Computed values

compound & space group & system & method & remark & result \\
\hline
NaLi2YAs2 & P-3m1 & - & DFT (PBEsol) & - & formation enthalpy -0.9 eV/atom \\
lithium indate (LiInO2) & R-3m & - & PBEsol+D3 & - & average volume per atom 11 Å³/atom \\
LaPdSiZn2 & I4mm & - & r2SCAN meta-GGA & - & room-temperature resistivity 18 micro-ohm cm \\
AuCaPSr & F-43m & - & DFT (PBEsol) & - & electron band mass 0.13 m_0 \\
vanadium digermanide (VGe2) & I4/mmm & - & DFT (PBEsol) & - & min. optical phonon freq. at Γ (imag. as negative) 171.2 1/cm \\
Ga4O7Sr & C2/c & uniaxial strain ∥ [010]: +1.5%, transverse dimensions constant & MGGAC & - & calculated band gap 3.4 eV \\
BiCsNa2 & R-3m & - & HSE06 hybrid DFT & - & calculated minimum direct band gap 0.332 eV \\
Se4SnZn3 & R3m & - & DFT (PBEsol) & doubtful & direction-averaged optical dielectric constant 9.049; n_avg (long-wavelength limit, mean over directions) 3.008 \\
In2La & Fd-3m & - & r2SCAN meta-GGA & - & λe-ph 0.728; electronic MFP λe (T = 300 K) 6.126 nm \\
Mg3S2SeTe3Zn3 & Cm & - & N12-SX & - & calculated minimum direct band gap 2.585 eV \\
HfFeIrIn & F-43m & +1.2% biaxial strain in the (110) plane & r2SCAN meta-GGA & without LO-TO splitting & highest Γ-point phonon frequency 221 1/cm \\
KNa2P & Pmmn & - & MS2 & doubtful: it includes the strain energy of another functional's geometry & formation enthalpy -0.3 eV/atom \\
MoWPt10 & C2/m & - & DFT (PBEsol) & - & electronic density of states near the Fermi level (within about 0.4 eV) 0.968 states/eV per atom; polycrystalline shear modulus in the Voigt-Reuss-Hill approximation 103.5 GPa; polycrystalline Young's modulus (Hill) 277.7 GPa; maximum zone-centre vibrational frequency of the computational cell 193.5 1/cm; ΔH_mix relative to WPt5 (Cmmm) and MoPt5 (Cmmm) -0.393 meV per atom; Poisson's ratio from the Hill-averaged bulk and shear moduli 0.341 \\
CuNNi3 & Pm-3m & - & DFT (PBEsol) & without LO-TO splitting & highest Γ-point phonon frequency 586 1/cm \\
BeS3Zn2 & Imm2 & external pressure of 3 GPa & r2SCAN meta-GGA & - & min. optical phonon freq. at Γ (imag. as negative) 92.75 1/cm; direction-averaged optical dielectric constant 5.324; n_avg (long-wavelength limit, mean over directions) 2.307 \\
Rh3In & I4/mmm & on the lattice of Pd3In & DFT (PBEsol) & - & phonon resistivity ρph perpendicular to c at T = 300 K 55.51 micro-ohm cm; e-ph resistivity at 300 K (I ∥ c) 85.23 micro-ohm cm; λe-ph 0.352; electronic MFP λe (T = 300 K) 3.896 nm \\